At the LDA level, the (10-10) surface of CaCuIn [P-62m] (12.7 Å film) shows a calculated Eg of 0.00 eV.
According to r²SCAN, As substituting for Si (site 2 of 3) in WGeSi [Fmm2] (1 in 12) has a lattice constant a of 4.630 angstrom, a unit-cell edge length b of 4.630 angstrom, a unit-cell edge length c of 24.07 angstrom, a ⟨dNN⟩ (dopant site, 10-fold coordination) of 2.702 angstrom and a volume change per atom of 0.677 %.
According to r2SCAN+rVV10, Ir-site Au (next to 4 In and 8 Ir) in tetragonal AlInIr6 [#123] (1 of 24 replaced) (remark: doubtful: it includes the strain energy of another functional's geometry) has a ΔE_sub of 0.12 eV.
According to r²SCAN, cubic Mg6Sb2N [#225] has an atomic volume of 19.3 Å3/atom.
According to r2SCAN+D3(BJ)-ATM, In substituting for Au in CuAuSn [I4/mmm] (1 in 10) has a density of states within about 0.4 eV of the Fermi energy of 0.296 states/eV per atom.
At the optB88-vdW level, the (100) facet of tetragonal AlGaAg2Y [#129] (8.3-Å-thick slab) shows a density of states within about 0.2 eV of the Fermi energy of 0.695 states/eV per atom.
According to PBEsol, a (100) film of LaSnO (about 10 Å thick (on the ordered crystal's own axes), with Lu for the outermost La) has a ⟨dNN⟩ of 2.465 angstrom, a thickness d from the bottommost to the topmost atom of 7.957 angstrom and a substituent–host NN distance in the slab of 2.079 angstrom.
At the LDA level, antiperovskite SnSr3O (remark: doubtful: it includes the strain energy of another functional's geometry) shows an E_form of -1.71 eV atom⁻¹.
According to HSE06, the (11-20) facet of trigonal ZrHfO [#156] (4.8-Å-thick slab) has a WF of 3.21 eV.
According to LDA, S-site Se (site 4 of 5) in trigonal Mo3ZrS5Te3 [#156] (1 of 20 replaced) (remark: doubtful: it includes the strain energy of another functional's geometry) has a ΔE_sub of 0.74 eV.
At the PBEsol level, the (10-10) facet of hexagonal InCoSc3 [#194] (17.7-Å-thick slab) shows a specific surface energy of 1.04 J m⁻².
At the r²SCAN level, Si substituting for Sb in Ga4P3Sb [P1] (1 in 4) shows a lattice constant a of 3.893 angstrom, a unit-cell edge length b of 6.862 angstrom, a unit-cell edge length c of 6.895 angstrom, a ⟨dNN⟩ (dopant site, 4-fold coordination) of 2.386 angstrom and a volume change per atom of -1.936 %.
At the LDA level, the (101) facet of tetragonal AgPdCa4 [#124] (9.5-Å-thick slab) shows a WF of 3.03 eV.
According to PET-MAD-S 1.6 (machine-learned potential), Pd2AuCuSn4 [P-3m1] has an elastic modulus C44 of 41.75 GPa, a polycrystalline Poisson's ratio ν (Hill average) of 0.376, an aggregate compressional wave velocity VP of 3.564 km/s, a transverse elastic wave velocity in the polycrystal of 1.591 km/s and a θD from elastic constants of 195.4 K.
According to HSE06, the (110) facet of tetragonal InNiSc2 [#123] (9.0-Å-thick slab) (remark: doubtful: it includes the strain energy of another functional's geometry) has a specific surface energy of 1.16 J m⁻².
According to LDA+U, hexagonal neptunium trichloride [#176] has a largest atomic spin magnetic moment of 4.025 μ_B.
According to PBEsol, the (100) facet of tetragonal InIr8 [#139] (8.2-Å-thick slab) has a specific surface energy of 3.14 J m⁻².
At the WC level, the (10-10) surface of RuIr [P-3m1] (4.7 Å film) (remark: doubtful: it includes the strain energy of another functional's geometry) shows a specific surface energy of 2.94 J m⁻².
At the PBEsol level, Fe substituting for Mg in BaMgBiF [P4/nmm] (1 in 8) shows a net spin magnetisation per cell of 4 μ_B and a largest atomic spin magnetic moment of 3.119 μ_B.
According to rSCAN, neutral Rh on the Si site in tetragonal Rh2MgSi [#123] (32-atom supercell, referenced to the pure elements) (remark: doubtful: it includes the strain energy of another functional's geometry) has a ΔEf of 2.34 eV.
According to r²SCAN, Sb-site As (site 4 of 5) in orthorhombic Al3Ga3PSb5 [#25] (1 of 10 replaced) has a lattice constant a of 4.246 angstrom, a unit-cell edge length b of 4.247 angstrom, a unit-cell edge length c of 18.00 angstrom, a ⟨dNN⟩ (dopant site, 4-fold coordination) of 2.495 angstrom and a volume change per atom of -2.011 %.
According to r2SCAN+D3(BJ), Se-site As (site 1 of 3) in trigonal ZrHfSe3Te [#164] (1 of 18 replaced) has a lattice constant a of 3.814 angstrom, a unit-cell edge length c of 25.11 angstrom, a ⟨dNN⟩ (dopant site, 3-fold coordination) of 2.634 angstrom and a volume change per atom of -1.283 %.
At the PBEsol level, Sc2Ge2Te5 [Cm] shows an atomic volume of 27.8 Å3/atom.
At the GFN1-xTB (tight binding) level, rhombohedral AlGa2In3N6 [#146] shows a bulk elastic modulus of 85 GPa.
At the PBEsol level, the (100) facet of monoclinic Sn2Mg [#12] (9.5-Å-thick slab) shows a WF of 4.26 eV.
At the MS-PBEl level, Bi-site Lu in alpha-BFO (1 of 8 replaced) (remark: doubtful: it includes the strain energy of another functional's geometry) shows a ΔE_sub of -5.70 eV.
At the r²SCAN level, the (110) surface of K3In2Br5 [I4/mmm] (13.0 Å film) shows a specific surface energy of 0.09 J m⁻².
At the r2SCAN+SOC level, tetragonal Ga6RhLa [#123] shows a density of states within about 0.4 eV of the Fermi energy of 0.310 states/eV per atom.
According to RS-DDH, S substituting for O (next to 4 La) in La6MoO12 [R-3] (1 in 24) has a calculated largest energy gap near the Fermi level of 3.997 eV and a calculated highest occupied to lowest unoccupied eigenvalue gap of 3.997 eV.
According to r²SCAN, Ti-site Nb in tetragonal Al4Ni2CoTi [#123] (1 of 4 replaced) has a ΔE_sub of 0.40 eV.
At the LDA level, a sheet of La2GeI2 shows an electron affinity χ of 4.86 eV.
According to HSE06+D3, an atomically thin sheet of monoclinic YHSe2 [#11] (number of layers: 1) has an electron affinity χ of 3.89 eV.